First-principles data

| Formula | Space group | Case | Functional | Remark | Result |
|---|---|---|---|---|---|
| ZrHf₇N₆ | Pm, no. 6 | neutral nitrogen monovacancy (V_N) (site 5 of 6), 28-atom cell, chemical potentials of the pure elements | r²SCAN | doubtful | formation energy E_f 3.68 eV |
| AcCsS₂(112̄0) surface | R3m, no. 160 | 4.4 Å slab | r2SCAN+rVV10 | - | IP 4.61 eV |
| AgLaOSe(100) surface | P4/nmm, no. 129 | 4.1 Å slab | r2SCAN+D4 | - | surface energy γ 0.88 J m-2 |
| Fe2Co5NiPd4 | Cm | - | GGA-PBEsol | - | theoretical band gap Eg 0.00 eV |
| Pd₅S₂(001) surface | C2/c, no. 15 | 10.7 Å slab | r²SCAN | - | theoretical band gap Eg 0.00 eV |
| SnPt₂Ca₂ | C2/m, no. 12 | arsenic substituting for tin (As_Sn), site fraction 1/6 | HSE | - | substitution energy -0.27 eV |
| Mg3In2O6 | R3m | Pb substituting for In (5-fold site), 1 in 6 | r2SCAN+rVV10 | doubtful: the moment doesn't fit the electron count, so bands are partly filled on this k-mesh | total magnetic moment per cell 0.875 μ_B; largest local magnetic moment (spin contribution) 0.170 μ_B |
| Rh₂YB₂C(100) surface | I4/mmm, no. 139 | 7.5 Å slab | GGA-PBEsol | - | electronic DOS in a window of about ±0.2 eV centered on the Fermi energy 0.357 states/eV per atom |